Computed values

TlFeF6 (R-3), neutral F interstitial, 32-atom cell
functional: GW (G0W0 from HSE06)
calculated highest occupied to lowest unoccupied eigenvalue gap: 3.997 eV

hafnium(IV) silicate (I4_1/amd), Re_Hf center, 1 in every 8 substituted
functional: HSE06
calculated highest occupied to lowest unoccupied eigenvalue gap: 2.288 eV
net magnetic moment of the simulation cell (spin only): 1 μ_B
maximum local spin moment: 0.612 μ_B

Sn2Ge3S2Se3 (Cm), Li substituting for Ge (site 1 of 3), 1 in 9
functional: TASK
calculated highest occupied to lowest unoccupied eigenvalue gap: 0.000 eV

Sn3S4Se2 (P3m1), Sb_Se center (site 1 of 2), 25% Sb-doped
functional: HSE06+D3(BJ)
calculated highest occupied to lowest unoccupied eigenvalue gap: 0.000 eV

alpha-trizinc diphosphide, Sb_Zn center (site 3 of 3), 1 in every 24 substituted
functional: optB88-vdW
calculated highest occupied to lowest unoccupied eigenvalue gap: 0.000 eV

Ge7S2Se4Te (Cm)
functional: GW (G0W0 from r2SCAN)
remark: doubtful
calculated highest occupied to lowest unoccupied eigenvalue gap: 0.180 eV

Cs4HClBr2 (P2/m), S substituting for Br (site 2 of 2), 1 in 8
functional: DD-r2SCANH
calculated highest occupied to lowest unoccupied eigenvalue gap: 3.409 eV
net magnetic moment of the simulation cell (spin only): 1 μ_B
maximum local spin moment: 0.911 μ_B

Al4TiGeO10 (Amm2), V_Al^0 center (site 2 of 2), cell size N_atoms = 48
functional: r2SCAN+D3(BJ)
calculated highest occupied to lowest unoccupied eigenvalue gap: 0.691 eV

SrRu2O6 (P-31m), Ni_Ru center, 1 in every 6 substituted
functional: BEEF-vdW
calculated highest occupied to lowest unoccupied eigenvalue gap: 0.000 eV

UPd2S4 (C2/c)
functional: HSE06
calculated highest occupied to lowest unoccupied eigenvalue gap: 1.538 eV
maximum local spin moment: 1.887 μ_B

In4PAsSb2 (P3m1), Bi substituting for As, 1 in 4
functional: HSE06
calculated highest occupied to lowest unoccupied eigenvalue gap: 0.000 eV

B5N3As2 (Cm), Al_B center (site 3 of 5), 10% Al-doped
functional: revTPSS
calculated highest occupied to lowest unoccupied eigenvalue gap: 0.000 eV

Ca4BiTe2I (I4/mmm), neutral H interstitial, 32-atom cell
functional: HSE06
calculated highest occupied to lowest unoccupied eigenvalue gap: 0.000 eV

AISe (R-3m), Co_Ag center, 1 in every 7 substituted
functional: SCAN+rVV10
calculated highest occupied to lowest unoccupied eigenvalue gap: 0.000 eV

LaTl2P2S7 (C2/m), V_P^0 center (next to 4 S), cell size N_atoms = 24
functional: DD-PBE0
calculated highest occupied to lowest unoccupied eigenvalue gap: 0.000 eV

In3AlAs2Sb2 (Amm2), Pb_In center (site 2 of 2), 1 in every 12 substituted
functional: HSE06
calculated highest occupied to lowest unoccupied eigenvalue gap: 0.000 eV